Crystal, Symmetry, Functional, Result
AlGa6Y, "P4/mmm, no. 123", DFT (r2SCAN), shear modulus μ 21.2 GPa; E 57.7 GPa; transverse contraction ratio 0.36; calculated density 6.04 g/cc; bulk modulus −V(∂P/∂V) 67.7 GPa; universal anisotropy 3.7
Zn2SiO4, Pbca, DFT (r2SCAN), Vzz(Si) 0.81 ×10²¹ V/m²; Si quadrupolar asymmetry parameter ηQ 0.40
Al2CaMg2, "I4/mmm, no. 139", DFT (r2SCAN), shortest Al–Al bond length 2.55 angstrom; NN Mg–Al separation 2.86 angstrom; NN Ca–Al separation 3.37 angstrom
BiRb2ScTe4, "P2/m, no. 10", r2SCAN+rVV10, electron occupation of the 4p subshell per rubidium atom 6.0; DOS-weighted average of E − E_VBM over occupied Rb 4p states -11.18 eV; electron occupation of the 6s subshell per bismuth atom 2.0; DOS-weighted average of E − E_VBM over occupied Bi 6s states -10.27 eV; electron occupation of the 6p subshell per bismuth atom 2.5; electron occupation of the 3d subshell per scandium atom 1.6
Ag3F3O3Ru, "R3, no. 146", DFT (r2SCAN), (ρλ)_max (worst transport axis) 107 ×10⁻¹⁶ Ω m²; degree of spin polarization of the current 100 %
V12RuSi3, Pmmm, DFT (r2SCAN), cell volume per atom 12.9 A^3/atom
AgCeO12P4, "P21/c, no. 14", r2SCAN+U, net magnetization 0.06 Bohr magnetons per atom
Ca16Mg12Pd, "Cm, no. 8", DFT (r2SCAN), Vzz(Pd) 7.29 ×10²¹ V/m²; Pd quadrupolar asymmetry parameter ηQ 0.86; unsigned quadrupole coupling constant (QCC) of Pd 116 MHz; highest zero-field quadrupole resonance frequency of the Pd nuclei 31.5 MHz
Zr3Rh2Si3, Cmcm, DFT (r2SCAN), formation energy from the elements -1.10 eV per atom
Se5SiY5, "C2/m, no. 12", r2SCAN+rVV10, formation energy from the elements -1.98 eV per atom
C7H13N3O3, "P21, no. 4", r2SCAN+rVV10, energy offset between the first and second valence bands 0.00 eV
Al2As2O7Rb2, "P-3m1, no. 164", DFT (r2SCAN), energy offset between the first and second valence bands 0.00 eV
InLa5Ru, "P4/mmm, no. 123", DFT (r2SCAN), intensity reflection coefficient at 450 nm 55 %; intensity reflection coefficient at 550 nm 56 %; intensity reflection coefficient at 633 nm 59 %; intensity reflection coefficient at 650 nm 59 %
Ca4SbTe3, "Pm-3m, no. 221", r2SCAN+rVV10, unscreened intraband plasma energy 2.22 eV; lowest plasmon excitation energy 1.17 eV; above-plasmon transparency window width 0.00 eV; solar absorptivity of the opaque material 76 %; daylight transmission at 10 nm thickness 89 %; absorptive part ε2 of the interband dielectric function averaged from 800 to 2500 nm 5.4
Ga2TaV2, "P4/mbm, no. 127", DFT (r2SCAN), ħω_p 2.97 eV; Fermi velocity vF (rms) 3.62 ×10⁵ m/s; product of electrical resistivity ρ and carrier mean free path λ 20.7 ×10⁻¹⁶ Ω m²; lowest plasma frequency ωp 2.19 eV; largest principal plasma frequency 4.10 eV; resistivity–mean free path product along the best axis 10.9 ×10⁻¹⁶ Ω m²
NScY2Zn, "P4/mmm, no. 123", DFT (r2SCAN), electron occupation of the 2p subshell per nitrogen atom 4.2; centroid of the occupied N 2p PDOS (EF = 0) -4.04 eV